{"formula": "Co(CO)3 + H2O → CoH(OH)(CO)3 (gas phase, oxidative addition)", "xc": "ωB97X-D3(BJ)", "ΔS‡ (298 K, 1 bar, doublet path, vs. separated reactants) [J/(mol K)]": -125.6, "zero-point energy correction to the activation enthalpy from separated reactants (doublet pathway) [kJ/mol]": -4.8}
{"formula": "protolytic cleavage of a ligand from WCl5 by (CH3)2NNH2 yielding W(CH3N(CH3)NH)Cl4 and HCl in the gas phase", "xc": "ωB97X-D3(BJ)", "ΔS‡ (298 K, 1 bar, doublet path, vs. separated reactants) [J/(mol K)]": -193.0, "zero-point energy correction to the activation enthalpy from separated reactants (doublet pathway) [kJ/mol]": -6.0}
{"formula": "the gas-phase silylation SiH2Cl2 + Si2H6 → SiH3SiH2Cl + SiH3Cl", "xc": "ωB97X-D3(BJ)", "entropy of the singlet transition state relative to the separated reactants at 298 K and 1 bar [J/(mol K)]": -165.9, "ΔZPE‡ (singlet, relative to separated reactants) [kJ/mol]": 8.2}
{"formula": "protolytic cleavage of a ligand from MoCl5 by (CH3)3CNH2 yielding Mo((CH3)3CNH)Cl4 and HCl in the gas phase", "xc": "ωB97X-D3(BJ)", "ΔS‡ (298 K, 1 bar, doublet path, vs. separated reactants) [J/(mol K)]": -185.4, "zero-point energy correction to the activation enthalpy from separated reactants (doublet pathway) [kJ/mol]": -10.4}
{"formula": "homogeneous gas-phase protolytic reaction between Si(CH3)4 and HCl producing SiCl(CH3)3 and CH4", "xc": "ωB97X-D3(BJ)", "entropy of the singlet transition state relative to the separated reactants at 298 K and 1 bar [J/(mol K)]": -131.4, "ΔZPE‡ (singlet, relative to separated reactants) [kJ/mol]": 9.3}
{"formula": "gas-phase reaction Ru(cyclo[CHCHCHCHN])(EtCp) + Si(OH)(OSiH3)3 → Ru(EtCp)(OH) + Si(OSiH3)3(cyclo[NCHCHCHCH])", "case": "second reactant: a molecular model of a lone silanol; surface modeled: silica", "xc": "ωB97X-D3(BJ)", "entropy of the singlet transition state relative to the separated reactants at 298 K and 1 bar [J/(mol K)]": -248.6, "ΔZPE‡ (singlet, relative to separated reactants) [kJ/mol]": 8.1}
{"formula": "gas-phase abstraction MoO2(acac)2 + H → MoO2(CH3C(O)CHC(CH2)O)(acac) + H2", "case": "acac: acetylacetonate", "xc": "ωB97X-D3(BJ)", "ΔS‡ (298 K, 1 bar, doublet path, vs. separated reactants) [J/(mol K)]": -98.3, "zero-point energy correction to the activation enthalpy from separated reactants (doublet pathway) [kJ/mol]": -6.1}
{"formula": "gas-phase abstraction Ru(EtCp)(dmpd) + H → Ru(cyclo[C(CH2CH2)CHCHCHCH])(dmpd) + H2", "case": "dmpd: 2,4-dimethylpentadienyl", "xc": "ωB97X-D3(BJ)", "ΔS‡ (298 K, 1 bar, doublet path, vs. separated reactants) [J/(mol K)]": -97.3, "zero-point energy correction to the activation enthalpy from separated reactants (doublet pathway) [kJ/mol]": -6.9}
{"formula": "gas-phase reaction NH3 + SiH(OSiH3)3 → H2 + Si(NH2)(OSiH3)3", "case": "second reactant: a molecular model of a hydride; surface modeled: silica", "xc": "ωB97X-D3(BJ)", "entropy of the singlet transition state relative to the separated reactants at 298 K and 1 bar [J/(mol K)]": -164.2, "ΔZPE‡ (singlet, relative to separated reactants) [kJ/mol]": -1.6}
{"formula": "gas-phase reaction Hf(CH3O)3Cp + cyclo[NHSiH2NHSiH2] → Hf(cyclo[NSiH2NHSiH2])(CH3O)2Cp + CH3OH", "case": "second reactant: a molecular model of a silazane ring of two Si; surface modeled: silicon nitride", "xc": "ωB97X-D3(BJ)", "remark": "a structure keeps a stray imaginary mode", "entropy of the singlet transition state relative to the separated reactants at 298 K and 1 bar [J/(mol K)]": -207.5, "ΔZPE‡ (singlet, relative to separated reactants) [kJ/mol]": 0.1}
{"formula": "reaction Mo(N(CH3)2)4(g) + SiH4(g) → Mo(N(CH3)2)3(SiH3)(g) + HN(CH3)2(g)", "xc": "ωB97X-D3(BJ) (ωB97X-V for some structures)", "entropy of the singlet transition state relative to the separated reactants at 298 K and 1 bar [J/(mol K)]": -154.1, "ΔZPE‡ (singlet, relative to separated reactants) [kJ/mol]": 0.8}
{"formula": "W(CO)5 + CH3CH2I → W(C2H5)I(CO)5 (gas phase, oxidative addition)", "xc": "ωB97X-D3(BJ)", "entropy of the singlet transition state relative to the separated reactants at 298 K and 1 bar [J/(mol K)]": -171.9, "ΔZPE‡ (singlet, relative to separated reactants) [kJ/mol]": -0.4}
{"formula": "the gas-phase abstraction TaF5 + H → TaF4 + HF", "xc": "ωB97X-D3(BJ)", "ΔS‡ (298 K, 1 bar, doublet path, vs. separated reactants) [J/(mol K)]": -89.2, "zero-point energy correction to the activation enthalpy from separated reactants (doublet pathway) [kJ/mol]": 11.6}
{"formula": "the gas-phase addition WOF4 + NH3 → W(NH2)(OH)F4", "xc": "ωB97X-D3(BJ) (ωB97X-V for some structures)", "entropy of the singlet transition state relative to the separated reactants at 298 K and 1 bar [J/(mol K)]": -137.0, "ΔZPE‡ (singlet, relative to separated reactants) [kJ/mol]": -3.4}
{"formula": "gas-phase reaction HfI4 + Si(OH)(OSiH3)3 → Hf(OH)I3 + SiI(OSiH3)3", "case": "second reactant: a molecular model of a lone silanol; surface modeled: silica", "xc": "ωB97X-D3(BJ)", "remark": "another of the model's groups binds in the highest saddle, which may lie too low", "entropy of the singlet transition state relative to the separated reactants at 298 K and 1 bar [J/(mol K)]": -243.6, "ΔZPE‡ (singlet, relative to separated reactants) [kJ/mol]": 7.4}
{"formula": "gas-phase abstraction Ir(MeCp)(cod) + CH3 → Ir(cyclo[CH2CH2CHCHCH2CHCHCH])(MeCp) + CH4", "case": "cod: 1,5-cyclooctadiene", "xc": "ωB97X-D3(BJ)", "ΔS‡ (298 K, 1 bar, doublet path, vs. separated reactants) [J/(mol K)]": -133.6, "zero-point energy correction to the activation enthalpy from separated reactants (doublet pathway) [kJ/mol]": -3.2}
{"formula": "gas-phase addition MoO2(acac)2 + NH3 → MoO(acac)2(NH2)(OH)", "case": "acac: acetylacetonate", "xc": "ωB97X-D3(BJ)", "entropy of the singlet transition state relative to the separated reactants at 298 K and 1 bar [J/(mol K)]": -161.9, "ΔZPE‡ (singlet, relative to separated reactants) [kJ/mol]": -0.8}
{"formula": "gas-phase reaction Hf(CH3O)3Cp + SiF(OH)(OSiH3)2 → Hf(OSiF(OSiH3)2)(CH3O)2Cp + CH3OH", "case": "second reactant: a molecular model of a silanol beside a fluoride; surface modeled: silica", "xc": "ωB97X-D3(BJ)", "entropy of the singlet transition state relative to the separated reactants at 298 K and 1 bar [J/(mol K)]": -269.7, "ΔZPE‡ (singlet, relative to separated reactants) [kJ/mol]": 3.2}
{"formula": "the gas-phase reaction CH3CH2OH + Si(NH2)(OSiH3)3 → NH3 + Si(OSiH3)3(OCH2CH3)", "case": "second reactant: a molecular model of an amino group on oxide; surface modeled: silicon oxynitride", "xc": "ωB97X-D3(BJ)", "entropy of the singlet transition state relative to the separated reactants at 298 K and 1 bar [J/(mol K)]": -219.8, "ΔZPE‡ (singlet, relative to separated reactants) [kJ/mol]": 2.0}
{"formula": "formation of W(OH)F4I from WOF4 and HI via gas-phase addition", "xc": "ωB97X-D3(BJ)", "entropy of the singlet transition state relative to the separated reactants at 298 K and 1 bar [J/(mol K)]": -139.5, "ΔZPE‡ (singlet, relative to separated reactants) [kJ/mol]": -0.9}
{"formula": "insertion channel of the gas-phase SiH2 + SiH(CH3)3 reaction leading to CH3Si(CH3)2SiH3", "xc": "ωB97X-D3(BJ)", "entropy of the singlet transition state relative to the separated reactants at 298 K and 1 bar [J/(mol K)]": -150.5, "ΔZPE‡ (singlet, relative to separated reactants) [kJ/mol]": 9.1}
{"formula": "gas-phase abstraction Rh(EtCp)(chd) + H → Rh(cyclo[C(CHCH3)CHCHCHCH])(chd) + H2", "case": "chd: 1,3-cyclohexadiene", "xc": "ωB97X-D3(BJ)", "ΔS‡ (298 K, 1 bar, doublet path, vs. separated reactants) [J/(mol K)]": -87.0, "zero-point energy correction to the activation enthalpy from separated reactants (doublet pathway) [kJ/mol]": -7.6}
{"formula": "W(CO)5 + CH3OH → WH(CH3O)(CO)5 (gas phase, oxidative addition)", "xc": "ωB97X-D3(BJ)", "entropy of the singlet transition state relative to the separated reactants at 298 K and 1 bar [J/(mol K)]": -152.0, "ΔZPE‡ (singlet, relative to separated reactants) [kJ/mol]": -10.7}
{"formula": "the gas-phase ligand exchange MoCl4 + SiH2I2 → MoCl3I + SiH2ClI", "xc": "ωB97X-D3(BJ)", "ΔS‡ for the triplet channel referenced to the isolated reactants (T = 298 K, p = 1 bar) [J/(mol K)]": -175.0, "zero-point vibrational energy (ZPVE) contribution to the enthalpy of activation from the isolated reactants on the triplet surface [kJ/mol]": 3.5}